formula & system & theory & remark & initial-state Zn 1s binding-energy shift (relative to its element's mean in the defect-free film) [eV] & initial-state Zn 1s binding-energy shift (relative to the same atom without the defect) [eV] \\
\hline
low-density non-crystalline InGaZnO4 (mass density 4.75 g/cm³) & Zn atom (bonded to 4 O; 3.86 Å from the defect) at interstitial H (charge -1; as H on metal; nearest metals Zn at 1.6 Å, Zn at 1.7 Å, Ga at 3.7 Å, In at 3.8 Å and Zn at 3.9 Å) & r2SCAN & not checked against measurements; a learned potential made the glass; usually not the lowest form at this charge; includes a lasting rearrangement of the glass; without the cell's charged background, about 0.2 eV higher per unit of positive charge; with the core hole its sign may differ & 0.28 & 0.07 \\